DFT results

Formula & Space group & System & Functional & Remark & Result \\
\hline
ordered Sn$_{0.6}$Ge$_{0.3}$Si$_{0.1}$ & R3m & (0001) plane strained biaxially by +0.8% & rSCAN & - & density of states within about 0.2 eV of the Fermi level 0.116 states/eV per atom \\
LiGa & Fd$\bar{3}$m & lattice fixed to that of LiAl & r²SCAN & doubtful & density of states within about 0.2 eV of the Fermi level 0.091 states/eV per atom \\
Mo$_{3}$Co & Cmmm & - & TPSS & - & density of states within about 0.2 eV of the Fermi level 0.686 states/eV per atom; mean Fermi velocity 4.450 10⁵ m/s \\
Al$_{2}$Ga$_{2}$NAs$_{3}$ & Pm & - & GGA-PBEsol & - & density of states within about 0.2 eV of the Fermi level 0.033 states/eV per atom \\
titanium disilicide & Cmcm & lattice fixed to that of HfSi$_{2}$ & r²SCAN & - & density of states within about 0.2 eV of the Fermi level 0.283 states/eV per atom \\
WPt$_{2}$S$_{6}$ & - & ultrathin sheet & RPBE & - & density of states within about 0.2 eV of the Fermi level 0.624 states/eV per atom \\
Mo$_{2}$Rh$_{3}$ & P$\bar{3}$m1 & P = 10 GPa & WC & - & density of states within about 0.2 eV of the Fermi level 1.260 states/eV per atom \\
MgTiB$_{4}$ & Pmmm & lattice fixed to that of MgScB$_{4}$ & GGA-PBE & - & density of states within about 0.2 eV of the Fermi level 0.323 states/eV per atom \\